First-principles data

CCSD(T)//ωB97X-D3(BJ) predicts that gaseous RuO (name: ruthenium monoxide) (remark: not checked against measurements; a ground state's spin is unsure; spin-contaminated) has a first adiabatic ionization energy of 8.53 eV.
transition-state theory with Eckart tunneling on ωB97M-V//ωB97X-D3(BJ) gives the gas-phase reaction C6H5NH2 + Si(OH)3(Si(OH)3) → SiH(OH)3 + Si(OH)3(NHC6H5) (second reactant: a molecular model of an oxygen vacancy, which is an Si-Si bond; surface modeled: silica) (remark: not checked against measurements; another path may be far faster) a base-10 logarithm of the limiting high-pressure rate constant k∞ in cm³ molecule⁻¹ s⁻¹ at 100 °C of -30.9, a base-10 logarithm of the limiting high-pressure rate constant k∞ in cm³ molecule⁻¹ s⁻¹ at 200 °C of -28.0, a base-10 logarithm of the limiting high-pressure rate constant k∞ in cm³ molecule⁻¹ s⁻¹ at 300 °C of -26.1 and a base-10 logarithm of the limiting high-pressure rate constant k∞ in cm³ molecule⁻¹ s⁻¹ at 400 °C of -24.7.